amorphous InGaZnO4 generated with a cooling rate of 3 K/ps, metal with a share of the trapped electrons at an O vacancy holding one H (charge -1; with two electrons trapped on metals) by r2SCAN ΔSCF (remark: not checked against measurements; a learned potential made the glass; without the cell's charged background, about 0.2 eV higher per unit of positive charge; most sites may ionize in a larger cell; most sites are probably less stable than at charge +1) → mean Zn 2p core-level binding-energy shift over 9 Zn sites (relative to the Zn mean in the defect-free film) -0.10 eV, minimum Zn 2p core-level binding-energy shift over 9 Zn sites (relative to the Zn mean in the defect-free film) -0.42 eV, shift in Zn 2p core-electron binding energy (ΔCEBE) from the Zn average of the film without defects, maximum of 9 zinc sites 0.09 eV
molecular O2 at an interstitial site in a-Ga2O3 by HISS (remark: a learned potential made the glass; not checked against measurements; only 4 of 8 sites gave a value; it may sooner change its charge at most sites; a lower hop is often missed; one hop doesn't show how mobile it is; the sites that gave a value needn't be typical) → σ(min. single-hop Ea) over void-adjacent sites (O2 migration, q = 0) 0.80 eV
(In, Gd)-codoped w-AlN with In on 8.33% and Gd on 8.33% of cation sites, zero pressure, one Al40In4Gd4N48 SQS by r2SCAN → open-circuit LA velocity along c, vL^D 8.99 km/s
a-In-Zn-O (cation ratio In:Zn = 2:1), O atom (neighbours Zn at 1.97 Å (which has 4 O), In at 2.11 Å (4 O), In at 2.17 Å (6 O); 2.33 Å from the defect) at an O vacancy (charge +2; the missing O was bonded to 3 In and 1 Zn; nearest metals In at 2.1 Å, In at 2.2 Å, Zn at 2.3 Å, In at 2.7 Å and Zn at 3.2 Å), 1 eV broadening, energies calibrated against the measured ZnO peak by r2SCAN with a full core hole (remark: not checked against measurements; a learned potential made the glass; includes a lasting rearrangement of the glass) → absolute height of the 1st of 5 peaks in the oxygen K-edge absorption spectrum 0.84 Mb, σ_peak (O K-edge, 2nd of 5 peaks) 0.79 Mb, photoabsorption cross-section σ at the 3rd of 5 O K-edge peaks 0.77 Mb, photoabsorption cross-section σ at O K-edge peak 4 of 5 0.44 Mb, photoabsorption cross-section σ at O K-edge peak 5 of 5 0.36 Mb
the gas-phase oxidative addition Ir(EtCp)(CO) + NH3 → IrH(EtCp)(NH2)(CO) by ωB97X-D3(BJ) → entropy of the singlet transition state relative to the separated reactants at 298 K and 1 bar -167.0 J/(mol K), ΔE_ZPE (singlet TS minus separated reactants) -1.7 kJ/mol
4H-SiC, Ti(Si)–Mg(Si) center, 4H polytype, charge 0, C1 symmetry, local vibrational mode: the highest of 4, mostly of atoms other than the defect's Mg, in a phonon gap by r2SCAN (remark: the ground state's spin is unsure) → squared amplitude of the normalized mass-weighted eigenvector on a C atom 2.05 Å from the defect Mg 0.58, fraction of the mode's kinetic energy localized on the defect's Mg atom 0.09, fractional contribution to the mode kinetic energy from a Ti atom in the neighbourhood of the defect 0.07
abstraction reaction SnCl4 + GeH3 → SnCl3 + GeH3Cl in the gas phase by CCSD(T)//ωB97X-D3(BJ) (remark: the same calculation in ωB97M-V missed its lab check on activation energies; its basis overbinds saddles with such heavy atoms, so the barrier is probably too low) → H(TS) − H(separated reactants) at 298 K on the doublet (S = 1/2) surface 16.7 kJ/mol
zircon (ZrSiO4), La(Zr)–F(O) center, charge -1, spin 1/2, about Cs symmetry, nucleus: O with 1 Si at 1.60 Å and 2 Zr at 2.14 to 2.21 Å, 2.14 Å from the atom with the most spin by r2SCAN on HSE06 geometries (remark: this charge is never the stable one; the sign means little, as η is near 1) → ¹⁷O quadrupolar coupling constant CQ -2.57 MHz
SiO2(101) (α-cristobalite, 4.9 single silanols/nm²), band of the bend of OH bonded to Hf and Si (the lower in wavenumber of 2 such; one mode per cell) at the reacting site before the step Hf-O-H* + ZnEt2 → Hf-O-ZnEt* + C2H6 (earlier: HfCl4 binds at O-H and loses Cl as HCl, then H2O replaces the grafted group's Cl with OH, releasing HCl (three times)), cell area 1.6 nm² by PBEsol (remark: not checked against measurements; less sure, as it couples to atoms that were held; rough, from few k-points) → infrared intensity per cell, sum of the two in-plane polarizations 120 km/mol
initially clean anatase TiO2(001) after adsorption of 10.9 HBr/nm², 1.28 nm² surface cell by r2SCAN+rVV10 (remark: a lower structure may exist; a rebuilt layer, which a real surface needn't reach; from a provisional projection; the starting surface has a lower form) → initial-state average ICOHP of the back bonds to O left unbroken, for surface Ti that gains 1 added Br neighbours -4.42 eV, back-bond strength as mean ICOHP after modification, intact Ti–O bonds of surface Ti bonded to 1 added Br -4.59 eV
wurtzite AlN (P63mc), N(i)–Ga(Al) center, charge +2, spin 1/2, about C1 symmetry, nucleus: N with 4 Al at 1.85 to 1.91 Å, 2.85 Å from the atom with the most spin by PBEsol on HSE06 geometries → isotropic hyperfine parameter A_iso of ¹⁴N 4.45 MHz, dipolar hyperfine coupling T of ¹⁴N (A∥ = A_iso + 2T) 1.65 MHz, CQ(¹⁴N) 0.28 MHz, local spin population from Voronoi analysis 0.030 electrons
amorphous In-Ga-Zn-O (In:Ga:Zn = 2:3:1), O atom (bonded to 2 In, 1 Ga and 1 Zn at 1.97 to 2.21 Å), quenched, defect-free, sample ID 3 by LAK on r2SCAN geometries (remark: such values missed their lab check; a learned potential made the glass; the sign means little, as η is near 1) → ¹⁷O C_Q -1.77 MHz
Ag single adatom on one-layer WS2, 3% biaxial stretch by PBEsol (remark: the same calculation in r2SCAN+rVV10 missed its lab check on metal adatoms) → Eb of the adatom relative to the free atom (negative = bound) -0.693 eV
C (Fd-3m), Au on C's site, charge -1, spin 1, about C3v symmetry, nucleus: C with 4 C at 1.47 to 1.56 Å, 2.66 Å from the atom with the most spin, mean of 3 alike by r2SCAN on HSE06 geometries (remark: in a test radical the isotropic part was over 25% off the all-electron value) → isotropic ¹³C hyperfine coupling constant -8.19 MHz, b(¹³C) (where A∥ = a + 2b) 0.37 MHz
outward diffusion of H at the stepped Ru(10-15) surface, the most weakly bound atom of an adsorbed layer of 9.9 H atoms/nm² (10 per cell), with the others left on the surface, from its most stable site 2.15 to 4.3 Å deep to that up to 2.15 Å deep, no tunneling by rev-vdW-DF2 + harmonic transition-state theory (remark: not checked against measurements) → decadic logarithm of the 200 °C rate coefficient in s⁻¹ 4.9, decadic logarithm of the 300 °C rate coefficient in s⁻¹ 6.3, decadic logarithm of the 400 °C rate coefficient in s⁻¹ 7.3
fluorinated (-111) face of monoclinic-phase HfO2 carrying 18.3 fluorine atoms per square nanometer, surface Hf atom (bonded to 4 F and O, and to N of the adsorbate; 0.1 Å above the adsorbate-free surface's top heavy atom) beside intact adsorbed Hf(NEtMe)4, areal coverage of 0.76 per square nanometer by r2SCAN ΔSCF on r2SCAN+rVV10 geometries (remark: its lab check passed, but had no case like this; the surface is metastable, as it has a lower form; its calibration, in a metal, may not carry over; a bond of the surface opens; less sure, as electrons probably drifted into a level that the hole pulls down; less sure for a transition metal in a compound) → Hf 4f7/2 binding energy (referenced to the vacuum level of the adsorbate-free surface, calibrated to one measured line) 24.15 eV